Calculated properties

| crystal | case | functional | remark | shortest distance from the molecule's N to the surface's H [Å] | elongation of the molecule's most stretched Ta-N bond on adsorption [%] | net Bader charge of the adsorbed molecule [e] |
|---|---|---|---|---|---|---|
| amorphous SiO2 surface with an OH density of 4.1 nm⁻² | pentakis(dimethylamido)tantalum adsorbed, 1.45 nm² surface unit cell | r²SCAN+rVV10 | one patch of a glass that a learned potential made; the slab has a lower form | 1.66 | 6 | 0.17 |